Computed values

[r2SCAN] (1 1 0) chalcopyrite MgSiP2 surface, d_slab = 4.1 Å: IP = 5.85 eV
[PBE] rhombohedral CoSnO3 (No. 155): calculated bandgap energy = 0.00 eV
[PET-OMat-S (machine-learned potential)] orthorhombic HfSnS4 (No. 74): V/N = 24.0 Å³ per atom
[PET-MAD-S 1.6 (machine-learned potential)] trigonal InBPAs (No. 156): bulk modulus = 83 GPa
[PBEsol] CaSi, (100) film, about 11 Å thick, with Y for the outermost Ca: calculated bandgap energy = 0.00 eV
[WC] (10-10) hexagonal ZnS surface, d_slab = 6.7 Å: IP = 6.13 eV [observed: ZnS (phase not stated): ionisation energy = 7.5 eV (photothreshold)]
[PBEsol+D3(BJ)] tetragonal ordered LiZnSb0.5P0.5 (No. 115): ΔH_mix relative to LiZnP (F-43m) and LiZnSb (F-43m) = 36.98 meV per atom
[HSE06] trigonal InAl2As3 (No. 156): calculated largest gap near EF = 1.708 eV, calculated HOMO-LUMO gap = 1.708 eV